Calculated properties

- sodium hydride in I4/mmm, neutral Na vacancy, H-rich chemical potentials, 32 atoms per supercell, biaxial ε_∥ = +1% in (001): DFT-PBE formation energy E_f 2.63 eV
- ordered Si0.125Ge0.875 in P-43m, substitutional Al impurity at the Si site, substitution level 1/4: DFT-PBE cell length a 5.738 Å, mean dopant-site bond length (CN = 4) 2.490 Å, volumetric strain based on volume per atom 0.553 %
- Ti3V2Si3 in P6_3/mcm: DFT-PBEsol cell length a 7.273 Å, c-axis lattice parameter 4.891 Å
- ordered Mg0.5Zn0.5O(010) slab in Pmc2_1, slab thickness = 17.0 Å: MACE-MPA-0 (machine-learned potential) E_surf 0.94 J m⁻²
- V2MnFe(110) slab in P4/mmm, slab thickness = 4.0 Å: PET-OMat-S (machine-learned potential) E_surf 2.67 J m⁻²
- nickel, thin (111)-oriented layer, ~12 Å thick, outermost Ni replaced by Pd: DFT-PBE magnetization M 0.48 μB/atom
- lithium niobate-type zinc metagermanate: DFT-PBEsol highest Gamma-point phonon wavenumber of the calculated cell 713.1 cm⁻¹
- germanium carbide(11-20) slab in R-3m, slab thickness = 9.8 Å: DFT (LDA) calculated band-gap energy 0.00 eV
- K2Ba3Ca3 in R3m: DFT-PBE average volume per atom 56.3 Å^3/atom
- Cd2SSe in P-4m2, Sb substituting for Se, 1 in 8: DFT (r2SCAN) cell length a 4.252 Å, c-axis lattice parameter 6.063 Å, mean dopant-site bond length (CN = 4) 2.744 Å, volumetric strain based on volume per atom 1.231 %
- CoNiGeSi(010) slab in Pmn2_1, slab thickness = 10.5 Å: SevenNet-0 (machine-learned potential) E_surf 1.61 J m⁻²
- ordered Y2Sc0.5In0.5N3 in Cm: DFT-PBE average volume per atom 14.0 Å^3/atom
- TiTaMo2Si8 in C222: LAK (remark: doubtful: it includes the strain energy of another functional's geometry) ΔH_f -0.33 eV atom⁻¹
- 3R-copper indium oxide(11-20) slab, slab thickness = 10.1 Å: DFT (LDA) electron affinity 4.98 eV
- ScSn3 in P6_3/mmc, neutral antisite Sc on the Sn sublattice, 24-atom supercell, Sc-rich conditions: DFT-PBEsol formation energy E_f -1.58 eV
- ordered BiSbSe0.5Te2.5 in C2/m, nanosheet, 2 ML: HSE06@PBE electron affinity 4.37 eV
- Bi2Sb2Se3Te3 in Pm: PBE+D3(BJ) ΔH_f -0.25 eV atom⁻¹
- TaNO(100) slab in C2/m, slab thickness = 12.4 Å: DFT-PBEsol mean nearest-neighbour (NN) spacing 1.929 Å, film thickness t from the outermost nuclear positions 10.87 Å, minimum distance between any two atoms 1.885 Å
- SiO2, (0001) film, about 7 Å thick: PBEsol+D3(BJ) IP 8.66 eV
- Pb2Si4C5Ge in Cm: DFT-PBE D(E) averaged from about 0.4 eV below to about 0.4 eV above E_F 0.076 states/eV per atom
- CoCu(11-20) slab in P-6m2, slab thickness = 8.6 Å: DFT-PBEsol (remark: doubtful) degree of spin polarisation around E_F -66.01 %
- Ga2CS in R3m, neutral Ga vacancy (3-fold site), pure-element reservoirs, 28-atom supercell: DFT (LDA) (remark: doubtful: it includes the strain energy of another functional's geometry) formation energy E_f 5.11 eV
- wurtzite aluminum nitride in P6_3mc, neutral Al self-interstitial, 36-atom supercell, Al-rich conditions: MACE-MPA-0 (machine-learned potential) formation energy E_f 7.10 eV
- zirconium diselenide, nanosheet: PW91 electron affinity 5.14 eV